- a bilayer of GaSe-type GaInS2 (S-In-Ga-S from the bottom) on PtSe2 midway between AbC AbbA and AbC BccB stacking, sites lettered from the bottom, anions in capitals, strained to a common lattice: HSE06-D3(BJ) on r²SCAN+rVV10 geometries (remark: not checked against measurements) electrostatic potential step Δφ across the slab (vacuum above minus below) 473.5 mV